DFT results

Formula; Symmetry; System; Functional; Remark; Result
single iridium adatom on gold (111) subjected to 3% in-plane biaxial compression; -; -; PBEsol; "not checked against measurements; functionals disagree on its spin"; "surface migration energy by the hopping mechanism, easiest direction 0.124 eV; exchange diffusion barrier with a surface atom 0.789 eV"
Ga-Zn-O in the amorphous phase (Ga:Zn at. ratio 5:1); -; "O atom (bonded to 2 Ga and 1 Zn; 3.67 Å from the defect) at interstitial H (charge +1; as a hydroxyl; nearest metals Ga at 2.4 Å, Ga at 2.4 Å, Ga at 2.5 Å, Ga at 2.9 Å and Zn at 3.1 Å)"; r2SCAN; "such values missed their lab check; a learned potential made the glass"; "¹⁷O NMR quadrupolar coupling parameter C_Q 6.20 MHz; quadrupolar asymmetry 0.18"
cubic TiN; Fm3̄m, No. 225; P bound to the Ti vacancy, Ti vacancy creation plus P insertion beside 3 N, chemical potentials set by P2 gas and pure titanium; r²SCAN+rVV10 on rescaled r²SCAN geometries; not checked against measurements; "solution energy without ZPE correction 5.27 eV; dissolution energy with r2SCAN zero-point correction 5.31 eV"
hydroxylated anatase TiO2(001), with 4.7 terminal OH per nm²; -; "C atom (bonded to H and 2 N; C-N 1.33 to 1.34 Å) of intact adsorbed 1,2,4-triazole, coverage 0.78 per nm²"; r²SCAN on r²SCAN+rVV10 geometries; the real surface's full reconstruction is left out; "atoms-in-molecules (AIM) charge on C in the ground state 1.08 e; q_Bader(C) with the core hole (hole charge included) -0.22 e; ΔN_Bader of the adsorbate (core-hole state minus ground state, overestimates charge transfer) 0.15"
rhombohedral Bi2Se3; R-3m; Fe on Bi's site; HSE06; this method missed its lab check on levels; photoluminescence linewidth at 300 K for recombination of a conduction-band electron with the defect in charge state 0 0.28 eV
reaction SiCl₄* → SiCl₃* + Cl* on Si-terminated Mo₃Si(110) precovered with 3.0 CO per nm²; -; cell cross-section 1.35 nm^2; rev-vdW-DF2; DFT didn't follow the whole path; "d(Si–Cl) at the transition state for the bond being cleaved 2.15 Å; ν_imag of the transition state (magnitude, slab frozen) 101 1/cm; net QTAIM charge on the adsorbate in the transition state -0.21 e; zero-point energy contribution to the forward activation barrier -0.02 eV"
amorphous mixed oxide of indium, gallium and zinc in the atomic proportions 2:1:3; -; "Zn atom (bonded to 4 O; to 5 O without the defect; 3.71 Å from the defect) at an O vacancy with one H 3.7 Å away (charge +1; as H on metal; the missing O was bonded to 3 In and 2 Zn; the metals nearest to the vacant site are Zn at 2.2 Å, In at 2.2 Å, In at 2.3 Å, In at 2.5 Å and Zn at 2.5 Å)"; r2SCAN; "such values missed their lab check; a learned potential made the glass; the sign means little, as η is near 1"; "zinc-67 quadrupolar coupling C_Q -34.6 MHz; quadrupolar asymmetry 0.95"
amorphous mixed oxide of indium, gallium and zinc in the atomic proportions 5:1:6; -; "Zn atom (bonded to 5 O; 2.80 Å from the defect) at an O vacancy holding one H (charge +1; as H on metal; the missing O was bonded to 1 In and 2 Zn; nearest metals Zn at 1.9 Å, Zn at 2.0 Å, In at 2.3 Å, Zn at 2.8 Å and Zn at 3.1 Å)"; r2SCAN; "not checked against measurements; a learned potential made the glass; includes a lasting rearrangement of the glass; without the cell's charged background, about 0.2 eV higher per unit of positive charge; with the core hole its sign may differ"; "initial-state Zn 1s core-level binding energy shift relative to the Zn average in the defect-free film 0.02 eV; Zn 1s binding energy shift without final-state effects, relative to the same atom in the absence of the defect -0.07 eV"
amorphous InGaZnO4 with 6.9 OH per nm²; -; "N atom (in C2H7GaNO; bonded to 2 C and Ga, and to Ga of the surface) of the adsorbed product of the step O-Ga(NMe2)2* + H2O → O-Ga(NMe2)(OH)* + HNMe2 (earlier: Ga(NMe2)3 monomer binds at O-H and loses NMe2 as HNMe2), coverage 0.86 per nm²"; r²SCAN on r²SCAN+rVV10 geometries; "one small patch, and a learned potential made the glass; the surface is metastable, as it has a lower form; the product may have lower forms"; "atoms-in-molecules (AIM) charge on N in the ground state -1.25 e; q_Bader(N) with the core hole (hole charge included) -1.20 e; ΔN_Bader of the adsorbate (core-hole state minus ground state, overestimates charge transfer) 0.29"
NH₂ adsorbed on silicon (100)-(2×1) terminated with one Br per dimer atom; -; coverage 0.85 × 10¹⁴ cm⁻², molecular state; r²SCAN+rVV10; "at best metastable, as a reacted form is lower in r2SCAN+rVV10; a bond of the surface opens"; "net Bader charge of the adsorbate -0.77 e; change in vacuum level on adsorption -0.15 eV; size of the Hirshfeld-partitioned spin moment on the adsorbed species 0.00 μ_B"
AlN; -; Ti-on-Al substitution, charge 0, spin 1/2, about Cs symmetry, nucleus: Al with 4 N at 1.87 to 1.90 Å, 3.13 Å from the atom with the most spin, mean of 2 alike; HSE06; -; "N↑ − N↓ in the atom's Voronoi cell 0.003 electrons; atomic s spin population ρs (PAW sphere) 0.001 electrons; PAW-sphere p spin population of the atom 0.001 electrons"
amorphous In-Ga-Zn oxide (In:Ga:Zn = 5:1:3); -; "Zn atom (bonded to 5 O; 3.01 Å from the defect) at interstitial H (charge +1; as a hydroxyl; nearest metals Ga at 2.3 Å, In at 2.5 Å, Ga at 2.8 Å, In at 2.9 Å and Zn at 3.0 Å)"; r2SCAN; "such values missed their lab check; a learned potential made the glass; includes a lasting rearrangement of the glass"; "zinc-67 quadrupolar coupling C_Q 12.0 MHz; quadrupolar asymmetry 0.84"
monoclinic ZrO₂; P2₁/c, No. 14; Cl–C defect pair (Cl_O–C_O), charge 0, spin 1/2, on the O site with 4 Zr at a mean 2.21 Å and the O site with 3 Zr at a mean 2.09 Å, about C1 symmetry, nucleus: Zr with 6 O at 2.03 to 2.22 Å and 1 Cl at 2.44 Å, 4.71 Å from the atom with the most spin; PBEsol on HSE06 geometries; "this charge is never the stable one; the isotropic part lacks core polarization"; axial hyperfine parameter b of ⁹¹Zr (defined by A∥ = a + 2b) -2.83 MHz
hexagonal Ti₃SiC₂; P6₃/mmc, No. 194; Ir interstitial migration; r2SCAN; -; "Bader charge on Ir in the most stable configuration -2.20 e; Ir magnetic moment in the lowest-energy configuration 0 μ_B; ground-state relaxation volume 13.4 Å^3; d_min(Ir-Si) in the lowest-energy configuration 2.30 Å; d_min(Ir-Ti) in the lowest-energy configuration 2.54 Å"
oxygen-doped GaAlAs₂ (P-4m2) containing 3.4×10²⁰ cm⁻³ of substitutional O_As (1.56% of that sublattice); -; ordered alloy, periodic array of neutral dopants, at the undoped r2SCAN lattice, site symmetry mm2, no spin-orbit coupling; LAK on r²SCAN geometries; "not checked against measurements; another form is close in energy, and other methods may prefer it"; "energy of the zone-centre electron valley measured from the conduction-band edge, without doping 0.144 eV; doping-induced shift of the Γ valley relative to the conduction band edge -0.024 eV; energy of the electron valley a fraction 0.94 from Γ toward M, referenced to the CBM, undoped host 0.248 eV; change on doping of the conduction-band valley energy at 0.94 from Γ to M relative to EC -0.014 eV"
the reaction CH3CH2I* → CH2CH2I* + H* on Mo(110) precovered with 10.7 O per nm²; -; 1.12 nm² cell; RPBE//rev-vdW-DF2; "not checked against measurements; the layer rearranges into a higher form than its reference, and a lower one may exist; the layer rearranges into a lower form than its reference; the layer has a lower arrangement that the search missed"; reaction energy with each species adsorbed separately 0.83 eV
interstitial Ir in amorphous Ta₃N₅; -; charge state q = -1, electron chemical potential at midgap, average over the cells' most stable sites; DD-PBE0 on r²SCAN geometries; "not checked against measurements; a learned potential made the glass; charge or spin leaves the guest in some cells"; solution energy (atomic Ir reference) -5.58 eV
monoclinic HfO₂; P2₁/c, No. 14; Zr–S defect pair (Zr_Hf–S_O), charge +1, spin 1/2, on the O site with 3 Hf at a mean 2.08 Å, about C1 symmetry, nucleus: Hf with 6 O at 2.06 to 2.18 Å and 1 S at 2.44 Å, 2.44 Å from the atom with the most spin; PBEsol on HSE06 geometries; "this charge is never the stable one; the isotropic part lacks core polarization"; "isotropic hyperfine coupling constant of ¹⁷⁷Hf -10.3 MHz; ¹⁷⁷Hf anisotropic hyperfine parameter b (A∥ = a + 2b) -0.51 MHz"
cassiterite (SnO₂); -; Hg-on-Sn substitution, N↑ − N↓ equivalent to 2 μB at q = 0 and 1 μB at q = -1; HISS; such values missed their lab check; "classical (Franck-Condon) emission energy for radiative electron capture at charge 0 1.16 eV; vertical photoionization energy for electron emission from charge state -1 2.89 eV; vertical transition energy for radiative hole capture, initial charge state -1 1.16 eV; Franck-Condon photoionization energy for hole release from charge 0 2.89 eV"
hexagonal Ru; P6₃/mmc, No. 194; atomic S adsorbate on the (0001)-oriented surface, B ledge (close-packed, triangular-microfacet riser) in an alternating A/B step train on the (011̄9) vicinal plane, not reconstructed, 10.5 Å mean terrace width, one S for each 8.1 Å of ledge; r²SCAN+rVV10 on rescaled PBEsol geometries; this method missed its lab check; "E_terrace − E_step (total energies at the most stable site of each kind, positive if the step is preferred) 0.07 eV; change in step formation energy per unit length when S moves from a terrace site to a step site -8 meV/Å; dilute-limit Boltzmann estimate of log10(best step site occupancy/best terrace site occupancy) at 25 °C 1.1; dilute-limit Boltzmann estimate of log10(best step site occupancy/best terrace site occupancy) at 200 °C 0.7; dilute-limit Boltzmann estimate of log10(best step site occupancy/best terrace site occupancy) at 400 °C 0.5"
aqueous Al(OH)F(H₂O)-OAl(OH)₂(H₂O) + H₂O₂ reaction (Al–O cleaved, etchant O–O bond preserved, Al₂O₃ cluster model); -; 1 M etchant, 3 more waters treated explicitly, bond from the metal to the incoming group forms first; ωB97M-V/SMD//B3LYP-D4; "this method missed its lab check; includes the metal's uptake of water; the metal may hold too few waters; forms with a further bridge, which can be much lower, were left out"; reactant-complex free energy at 25 °C, referenced to the free reactants -26.5 kJ/mol
amorphous In-Ga-Zn oxide (In:Ga:Zn = 1:1:2); -; "Zn atom (bonded to 4 O; 3.62 Å from the defect) at an O vacancy (charge +2; the missing O was bonded to 2 Ga and 1 Zn; nearest metals Zn at 2.6 Å, Ga at 2.9 Å, Ga at 3.0 Å, Zn at 3.1 Å and Zn at 3.2 Å)"; r2SCAN; "such values missed their lab check; a learned potential made the glass; includes a lasting rearrangement of the glass"; "zinc-67 quadrupolar coupling C_Q -8.7 MHz; quadrupolar asymmetry 0.29"
2×1 reconstructed Si₀.₅Ge₀.₅(100) surface, each dimer atom bearing one H, with O added at a density of 3.3 per square nanometre; -; recoil ejection of SiH from the surface, E_recoil = 15.58 eV applied to SiH as a whole, directed along the outward surface normal, 1 Si-Ge and 2 Si-O surface bonds, Si 1.36 Å below the topmost atom, 1.22 nm² cell, 0 K, single trajectory; r²SCAN molecular dynamics; -; "peak restoring force F_max on SiH 7.81 eV/Å; distance risen by the SiH when the restoring force peaks 0.850 Å; off-normal angle of the SiH trajectory as it gets clear of the surface 56 deg; in-plane translational energy of SiH on leaving the surface 1.29 eV; kinetic energy of SiH in its center-of-mass frame as it clears the surface 0.15 eV; total kinetic energy of the slab atoms at the moment the SiH comes clear 2.87 eV"
Pt_6 on single-layer MoTe₂; -; most stable configuration found, no reaction with the surface; r²SCAN+rVV10; "this method missed its lab check; rests on an intact structure that is metastable against reacting with the surface; the program warned about an electronic state"; "−E_form per atom of the adsorbed cluster, relative to isolated adatoms (positive = stable) 0.60 eV; energy cost of splitting off one atom as an isolated adatom 0.71 eV; per-atom energy with the bulk metal as zero 1.89 eV; binding energy per atom relative to free atoms (positive = bound) 4.22 eV; energy to split into supported clusters of 4 and 2 atoms 1.42 eV; energy to split into supported clusters of 3 and 3 atoms 2.09 eV"
CdTe; -; P–In defect pair (P_Te–In_Cd), charge 0, atom: In with 1 P at 2.51 Å and 3 Te at 2.87 Å, part of the defect; r2SCAN; -; QTAIM atomic charge of In in the ground state 0.86 e
amorphous Ga-Zn oxide (Ga:Zn = 2:1); -; "O atom (bonded to 3 Ga; 3.97 Å from the defect) at an O vacancy with one H 3.5 Å away (charge -1; as H on metal; the missing O was bonded to 2 Ga and 1 Zn; the metals nearest to the vacant site are Ga at 1.3 Å, Ga at 1.8 Å, Zn at 2.1 Å, Ga at 3.2 Å and Ga at 3.5 Å)"; HSE06 on r²SCAN geometries; "such values missed their lab check; a learned potential made the glass; metals trap two of the electrons"; ¹⁷O NMR quadrupolar coupling parameter C_Q 6.05 MHz
reaction Cu(Cp)* + O* → Cu(cyclo[CCHCHCHCH])* + OH* on Cu(111); -; -; harmonic transition-state theory on optB88-vdW//rev-vdW-DF2; the same calculation in rev-vdW-DF2 missed its lab check on barriers; "base-10 logarithm of the per-site forward rate constant in s⁻¹ at 200 °C and unit coverages 2.8; base-10 logarithm of the per-site forward rate constant in s⁻¹ at 300 °C and unit coverages 4.5; base-10 logarithm of the per-site forward rate constant in s⁻¹ at 400 °C and unit coverages 5.7"
the gas-phase dissociation Y(NH2)(NEtMe)2 → Y(NEtMe)2 + NH2; -; -; r²SCAN-D4//ωB97X-D3(BJ); not checked against measurements; energy required to break the bond at T = 0 K 3.97 eV
amorphous mixed oxide of indium, gallium and zinc in the atomic proportions 3:1:1; -; "O atom (bonded to 3 In and 1 Ga; 2.60 Å from the defect) at an O vacancy with one H 2.8 Å away (charge -1; as H on metal; the missing O was bonded to 3 In and 1 Ga; the metals nearest to the vacant site are Ga at 1.4 Å, In at 2.0 Å, In at 2.5 Å, In at 3.6 Å and Ga at 3.9 Å)"; HSE06 on r²SCAN geometries; "such values missed their lab check; a learned potential made the glass; metals trap two of the electrons, and in HSE06 such forms are almost never as stable as charge +1"; ¹⁷O NMR quadrupolar coupling parameter C_Q -2.97 MHz
Mg3CdTe4; P-43m; interstitial Zn, an ordered alloy; r²SCAN+rVV10 with HSE06 band edges; "a lower state may be missing; a further charge may be stable"; "most positive thermodynamically stable charge state 2 e; lowest stable net charge 0.00 e"
GaAs; -; Rh-on-Ga substitution, N↑ − N↓ equivalent to 2 μB at q = 0 and 3 μB at q = -1; r2SCAN; "the spin is unsure; the carrier changes its orbital on the way; such barriers missed their lab check, and real ones can be far lower"; "classical barrier for electron capture at charge state 0 (configuration-coordinate diagram) 0.13 eV; nonradiative electron capture barrier in the Marcus approximation, charge state 0 before capture 0.16 eV; hole capture barrier from Marcus theory (initial charge state -1) 0.46 eV"
reaction Ir(cod)(Cp)* → Ir(Cp)* + cod* on Ir(211); -; cod: 1,5-cyclooctadiene; r²SCAN+rVV10//rev-vdW-DF2; "the same calculation in rev-vdW-DF2 missed its lab check; the barrier may be far too high, as the path may not begin at the reactant's lowest pose; only an estimate, as no saddle converged"; transition-state energy relative to the gas-phase reactant 0.42 eV